Calculations on non-polar orthorhombic (Pbcn) Hf0.5Zr0.5O2 with In on 3.12% of the cation sites and Ta on 3.12% of the cation sites (stress-free, one quasi-random Hf15Zr15InTaO64 cell) with PBEsol (remark: not checked against measurements) yield an energy relative to the polar Pca21 phase of 72.9 meV per formula unit.

With LDA, we obtain for tetragonal (P42/nmc) HfO2 with Sc on 3.12% of the cation sites and Ta on 3.12% of the cation sites (stress-free, one quasi-random Hf30ScTaO64 cell) (remark: the same calculation in r2SCAN+rVV10 missed its lab check) an energy relative to the polar Pca21 phase of 67.4 meV per formula unit.

Calculations on antipolar orthorhombic (Pbca) HfO2 with Sn on 6.25% of the cation sites and uncompensated vacancies on 3.12% of the O sites (stress-free, one quasi-random Hf30Sn2O62 cell) with r2SCAN (remark: not checked against measurements) yield an energy relative to the polar Pca21 phase of -10.2 meV per formula unit.

With HSE06 on r²SCAN+rVV10 geometries, we obtain for non-polar orthorhombic (Pbcn) HfO2 with Sc on 6.25% of the cation sites, compensating vacancies on 1.56% of the O sites and uncompensated vacancies on 1.56% of the O sites (stress-free, Hf30Sc2O62 SQS supercell, one configuration) (remark: not checked against measurements) an energy relative to the polar Pca21 phase of 25.7 meV per formula unit.